Calculated properties

Calculations on Te2MoO9 (Cmmm) with HSE06@PBE yield a theoretical band gap of 1.5 eV.

Experimentally, SiC (α, P63mc) has a band gap of 2.9 eV (indirect, approximate). Calculations on SiC (C2/c) with PW91 yield a theoretical band gap of 0.0 eV.

With HSE03, we obtain for ScInN2 (P4/mmm) (+1% uniaxial strain along [001]) a theoretical band gap of 1.4 eV.

With HSE06@PBE, we obtain for NaAgIBr (R3m) a theoretical band gap of 3.0 eV.

Calculations on V₂Al (P4₂/mnm) ((001)-plane biaxial strain: -1.2%) with DFT (r2SCAN) yield a theoretical band gap of 0.0 eV.

Calculations on GeSi3O8 (P3) (-4.5% uniaxial strain along [1-100], other dimensions held) with HSE06@PBE yield a theoretical band gap of 6.7 eV.

In the lab, unstrained WS2 (P63/mmc) shows a band gap of 1.35 eV (indirect). With HSE06@PBE, we obtain for tungsten(IV) sulfide (WS₂) (P6₃/mmc) ((0001)-plane biaxial strain: -1.5%) a theoretical band gap of 1.4 eV.

As measured, unstrained InP (F-43m) has a band gap of 1.35 eV (300 K). Calculations on indium monophosphide (InP) ((001)-plane biaxial strain: +2%) with RPBE yield a theoretical band gap of 0.6 eV.

Calculations on SrAl₂HfO₆ (R32) with hybrid DFT (HSE06) yield a theoretical band gap of 5.3 eV.

When ScN (Fm-3m) is measured, the band gap is 0.9 eV. Calculations on scandium(III) nitride (ScN) (P6₃/mmc) with hybrid DFT (HSE06) yield a theoretical band gap of 1.4 eV.

Calculations on In₂SeS (Pmn2₁) ((001)-plane biaxial strain: +1.6%) with HSE06@PBE yield a theoretical band gap of 2.0 eV.

With DFT (PBE), we obtain for BiVC₂ (P6₃mc) (remark: doubtful: the gap is so narrow that the bands may be crossed or inverted) a theoretical band gap of 0.0 eV.